DFT results

α-cristobalite SiO2(101) with single silanols (one OH per surface Si) at 4.9 per nm², reaction O-Hf(MeCp)2(OMe)* + O3 → O-Hf(MeCp)(OMe)(MeCpO3)* (oxidant's insertion; following O-H* + Hf(MeCp)2Me(OMe) → O-Hf(MeCp)2(OMe)* + CH4; the grafted Hf is bonded to one O of the surface), in-plane supercell area 1.63 nm² | transition-state theory on HSE06-D3(BJ)//r²SCAN+rVV10 (remark: not checked against measurements; one determinant describes ozone poorly) | base-10 logarithm of the rate constant (s⁻¹) at 300 °C, with an intermediate as the initial state: 11.9 | base-10 logarithm of the rate constant (s⁻¹) at 400 °C, with an intermediate as the initial state: 12.0
otherwise H-covered Si(001)-(2×1) with SB steps (rebonded), reaction GeH3SiH3(g) → GeH3* + SiH3* (dissociative adsorption) at two neighbouring rebonded atoms at a step's foot (bare Si and bare Si), in-plane supercell area 4.73 nm² | transition-state theory on r²SCAN+rVV10 (remark: this method missed its lab check on barriers) | log10(k/s⁻¹) from the adsorbed state at 800 °C: 11.3 | log10(k/s⁻¹) from the adsorbed state at 1000 °C: 11.5
otherwise bare Ge(001)-(2×1) strained −1.5% in plane, reaction BH2* → BH* + H* (decomposition of an adsorbed fragment; the group's H moves to a surface Ge atom that is three or more bonds from its site, and its B atom bonds to a surface Ge atom that is two bonds from its site) at the two atoms of one dimer (Ge-BH2 and Ge-H), in-plane supercell area 2.48 nm² | transition-state theory on rev-vdW-DF2//r²SCAN+rVV10 (remark: r2SCAN+rVV10 missed its lab check on barriers; a state with two lone dangling bonds may have a lower, spin-polarized form; the surface rearranged as it relaxed) | base-10 logarithm of the barrier-crossing rate constant in s⁻¹ at 300 °C: -1.4 | base-10 logarithm of the barrier-crossing rate constant in s⁻¹ at 400 °C: 0.8 | base-10 logarithm of the barrier-crossing rate constant in s⁻¹ at 500 °C: 2.4
bare InN(10-10) surface, reaction Zn (adatom) + In (top layer) → Zn (top layer) + In (adatom) (an adatom's exchange into the top layer), in-plane supercell area 1.61 nm² | transition-state theory on RPBE//r²SCAN+rVV10 (remark: not checked against measurements) | base-10 logarithm of the barrier-crossing rate constant in s⁻¹ at 400 °C: 6.3 | base-10 logarithm of the barrier-crossing rate constant in s⁻¹ at 550 °C: 7.5 | base-10 logarithm of the barrier-crossing rate constant in s⁻¹ at 700 °C: 8.3
H-covered Si(001)-2×1 with one P atom in place of the first atom's dimer partner, reaction H* + H* → H2(g) (recombinative desorption) at neighbouring atoms of two dimers in one row (Si-H and Si-H), P not H-terminated, 2.36 nm² slab cell | transition-state theory on rev-vdW-DF2//r²SCAN+rVV10 (remark: r2SCAN+rVV10 missed its lab check on barriers) | base-10 logarithm of the barrier-crossing rate constant in s⁻¹ at 400 °C: -1.1 | base-10 logarithm of the barrier-crossing rate constant in s⁻¹ at 600 °C: 2.4 | base-10 logarithm of the barrier-crossing rate constant in s⁻¹ at 800 °C: 4.7 | base-10 logarithm of the barrier-crossing rate constant in s⁻¹ at 1000 °C: 6.2
otherwise H-covered Si(001)-(2×1) with SB steps (rebonded), reaction SiHCl3(g) → SiHCl2* + Cl* (dissociative adsorption; SiHCl2 goes to the Ge atom and Cl to the Si atom) at two neighbouring rebonded atoms at a step's foot (bare Si and bare Ge), in-plane supercell area 4.73 nm² | transition-state theory on rev-vdW-DF2//r²SCAN+rVV10 (remark: r2SCAN+rVV10 missed its lab check on barriers) | log10(k/s⁻¹) from the adsorbed state at 800 °C: 10.9 | log10(k/s⁻¹) from the adsorbed state at 1000 °C: 11.1
bare anatase TiO2 (101) slab, reaction HfCl4 → HfCl3* + Cl* (dissociative adsorption), in-plane supercell area 1.16 nm² | transition-state theory on ωB97M-V//r²SCAN+rVV10 (remark: r2SCAN+rVV10 missed its lab check on barriers; a higher saddle may lie on the way) | log10(k/s⁻¹) from the adsorbed state at 100 °C: -0.3 | log10(k/s⁻¹) from the adsorbed state at 200 °C: 2.7 | log10(k/s⁻¹) from the adsorbed state at 300 °C: 4.6 | log10(k/s⁻¹) from the adsorbed state at 400 °C: 5.9
clean GaAs(110), reaction In (adatom) + Ga (top layer) → In (top layer) + Ga (adatom) (an adatom's exchange into the top layer), 1.35 nm² cell | transition-state theory on RPBE//r²SCAN+rVV10 (remark: not checked against measurements) | base-10 logarithm of the barrier-crossing rate constant in s⁻¹ at 400 °C: 2.2 | base-10 logarithm of the barrier-crossing rate constant in s⁻¹ at 550 °C: 4.2 | base-10 logarithm of the barrier-crossing rate constant in s⁻¹ at 700 °C: 5.5
amorphous InGaZnO4 with 6.9 OH per nm², reaction O-H* + O-AlMeCl* → (O)2AlCl* + CH4 (later ligand exchange; following O-H* + AlMe2Cl → O-AlMeCl* + CH4; the grafted Al is bonded to one O and one OH of the surface), 1.16 nm² cell | transition-state theory on r²SCAN+rVV10 (remark: this method missed its lab check on barriers; one patch of a glass that a learned potential made) | base-10 logarithm of the barrier-crossing rate constant in s⁻¹ at 100 °C: -2.8 | base-10 logarithm of the barrier-crossing rate constant in s⁻¹ at 200 °C: 0.7 | base-10 logarithm of the barrier-crossing rate constant in s⁻¹ at 300 °C: 2.9 | base-10 logarithm of the barrier-crossing rate constant in s⁻¹ at 400 °C: 4.5
β-Si3N4(0001) with respective NH2 and NH surface densities of 6.0 and 6.0 nm⁻², reaction N-SiH2(NEt2)* + NH2 → N-SiH(NEt2)* + NH3 (hydrogen abstraction by a radical; following N-H* + SiH2(NEt2)2 → N-SiH2(NEt2)* + HNEt2; the grafted Si is bonded to one NH of the surface), A_cell = 1.50 nm² | transition-state theory on HSE06-D3(BJ)//r²SCAN+rVV10 (remark: not checked against measurements) | log10(k/s⁻¹) from the adsorbed state at 400 °C: 11.3
pristine Ir(111) surface, reaction NMe2* → NMe* + CH3* (ligand's decomposition on a metal; following HNMe2 → NMe2* + H), in-plane supercell area 1.02 nm² | transition-state theory on rev-vdW-DF2//r²SCAN+rVV10 | base-10 logarithm of the barrier-crossing rate constant in s⁻¹ at 100 °C: -6.7 | base-10 logarithm of the barrier-crossing rate constant in s⁻¹ at 200 °C: -2.4 | base-10 logarithm of the barrier-crossing rate constant in s⁻¹ at 300 °C: 0.4 | base-10 logarithm of the barrier-crossing rate constant in s⁻¹ at 400 °C: 2.4
pristine Pt(111) surface, reaction Ru(dmbd)(CO)3 → C9H9O3Ru* + H* (dissociative adsorption; dmbd = 2,3-dimethylbutadiene), in-plane supercell area 1.07 nm² | transition-state theory on rev-vdW-DF2//r²SCAN+rVV10 (remark: r2SCAN+rVV10 missed its lab check on barriers; a higher saddle may lie on the way; its electronic state is in doubt) | log10(k/s⁻¹) from the adsorbed state at 100 °C: 0.2 | log10(k/s⁻¹) from the adsorbed state at 200 °C: 2.9 | log10(k/s⁻¹) from the adsorbed state at 300 °C: 4.7 | log10(k/s⁻¹) from the adsorbed state at 400 °C: 6.0
W(110) with 3.5×10¹⁴ cm⁻² O adsorbed on the terrace, etch step *WO2 + *O → WO3(g) (the W is an adatom, and takes O from the terrace), 1.13 nm² slab cell | transition-state theory on rev-vdW-DF2//r²SCAN+rVV10 (remark: not checked against measurements; the products lie above the transition state) | log10 of the first-order rate constant k (s⁻¹) for crossing the barrier at 25 °C: 0.7 | log10 of the first-order rate constant k (s⁻¹) for crossing the barrier at 250 °C: 6.1 | log10 of the first-order rate constant k (s⁻¹) for crossing the barrier at 600 °C: 9.0
hydroxylated α-Al2O3(0001), with 15.3 bridging OH per nm², reaction OH* + aniline → NHPh* + H2O (surface group's replacement), 1.37 nm² cell | transition-state theory on ωB97M-V//r²SCAN+rVV10 (remark: not checked against measurements; a higher saddle may lie on the way; a lower path may exist; the product isn't quite the equation's; the products lie above the transition state) | log10(k/s⁻¹) from the adsorbed state at 100 °C: -25.4 | log10(k/s⁻¹) from the adsorbed state at 200 °C: -17.2 | log10(k/s⁻¹) from the adsorbed state at 300 °C: -11.9 | log10(k/s⁻¹) from the adsorbed state at 400 °C: -8.1
hydroxyl-covered β-Ga2O3(010) surface bearing 5.8 terminal and 5.8 bridging OH groups nm⁻², reaction O-H* + InCp → O-In* + CpH (first ligand exchange), in-plane supercell area 1.37 nm² | transition-state theory on r²SCAN+rVV10 (remark: this method missed its lab check on barriers) | log10(k/s⁻¹) from the adsorbed state at 300 °C: 8.5 | log10(k/s⁻¹) from the adsorbed state at 400 °C: 9.1
bare AlAs(110) surface, reaction In (adatom) + Al (top layer) → In (top layer) + Al (adatom) (an adatom's exchange into the top layer), in-plane supercell area 1.36 nm² | transition-state theory on r²SCAN+rVV10 (remark: not checked against measurements) | base-10 logarithm of the barrier-crossing rate constant in s⁻¹ at 400 °C: 0.3 | base-10 logarithm of the barrier-crossing rate constant in s⁻¹ at 550 °C: 2.6 | base-10 logarithm of the barrier-crossing rate constant in s⁻¹ at 700 °C: 4.2
amorphous Ta2O5 surface bearing 4.7 OH groups per nm², reaction O-H* + AlMe2Cl → O-AlMeCl* + CH4 (first ligand exchange), in-plane supercell area 1.27 nm² | transition-state theory on rev-vdW-DF2//r²SCAN+rVV10 (remark: r2SCAN+rVV10 missed its lab check on barriers; one patch of a glass that a learned potential made; other bonds change too) | log10(k/s⁻¹) from the adsorbed state at 100 °C: 5.6 | log10(k/s⁻¹) from the adsorbed state at 200 °C: 7.0 | log10(k/s⁻¹) from the adsorbed state at 300 °C: 8.0 | log10(k/s⁻¹) from the adsorbed state at 400 °C: 8.6
unpassivated TiN(100) surface, reaction MoO2Cl2 → MoO2Cl* + Cl* (dissociative adsorption), in-plane supercell area 1.16 nm² | transition-state theory on RPBE//r²SCAN+rVV10 (remark: r2SCAN+rVV10 missed its lab check on barriers) | log10(k/s⁻¹) from the adsorbed state at 100 °C: 2.2 | log10(k/s⁻¹) from the adsorbed state at 200 °C: 4.4 | log10(k/s⁻¹) from the adsorbed state at 300 °C: 5.8 | log10(k/s⁻¹) from the adsorbed state at 400 °C: 6.8
otherwise H-terminated GaN(0001), reaction C2H5* → H* + C2H4(g) (β-hydride elimination; the group's β H atom goes to a surface Ga atom that is two bonds from its site) at two neighbouring top atoms (Ga-C2H5 and Ga-H), 75% H coverage of the top-layer atoms, lateral cell area 1.05 nm² | transition-state theory on rev-vdW-DF2//r²SCAN+rVV10 (remark: not checked against measurements; the products lie above the transition state) | base-10 logarithm of the barrier-crossing rate constant in s⁻¹ at 700 °C: 8.4 | base-10 logarithm of the barrier-crossing rate constant in s⁻¹ at 900 °C: 9.2 | base-10 logarithm of the barrier-crossing rate constant in s⁻¹ at 1100 °C: 9.7
hexagonal wurtzite ZnO(0001) surface hydroxylated with 5.6 bridge-bonded OH per nm², reaction O-H* + Sn(NMe2)4 → O-Sn(NMe2)3* + HNMe2 (first ligand exchange), in-plane supercell area 1.08 nm² | transition-state theory on r²SCAN+rVV10 (remark: this method missed its lab check on barriers; the polar slab has an unscreened field; the products lie above the transition state) | log10(k/s⁻¹) from the adsorbed state at 100 °C: 10.5 | log10(k/s⁻¹) from the adsorbed state at 200 °C: 11.0 | log10(k/s⁻¹) from the adsorbed state at 300 °C: 11.4 | log10(k/s⁻¹) from the adsorbed state at 400 °C: 11.6
otherwise H-covered Ge(110), reaction Br* + H* → HBr(g) (recombinative desorption) at two bonded surface atoms (Ge-Br and Sn-H), 1.36 nm² cell | transition-state theory on HSE06-D3(BJ)//r²SCAN+rVV10 (remark: r2SCAN+rVV10 missed its lab check on barriers; the products lie above the transition state) | base-10 logarithm of the barrier-crossing rate constant in s⁻¹ at 300 °C: -2.1 | base-10 logarithm of the barrier-crossing rate constant in s⁻¹ at 400 °C: 0.2 | base-10 logarithm of the barrier-crossing rate constant in s⁻¹ at 500 °C: 1.8